First-principles data

We ran PBEsol ΔSCF on r2SCAN+rVV10 geometries on a C atom (bonded to 3 H and Si; one of 3 alike) of intact adsorbed SiMe3Cl on bare (0001)-oriented β-Si3N4 surface (surface coverage 0.67 nm⁻²) (remark: its lab check passed, but had no case like this; the surface is metastable, as it has a lower form; at best metastable, as a reacted form is lower) and found that its core-level C 1s binding energy (from the vacuum level of the adsorbate-free surface, calibrated to one measured line) is 290.63 eV.
When a C atom (bonded to 3 H and C; one of 2 alike) of intact adsorbed AlMe2(OiPr) on uncovered (111) face of iridium (surface coverage 0.98 nm⁻²) is calculated with RPBE ΔSCF on r2SCAN+rVV10 geometries (remark: its lab check passed, but had no case like this; partly dissociated, with a bond stretched by over 18%), the core-level C 1s binding energy (from the Fermi level, calibrated to one measured line) is 284.39 eV.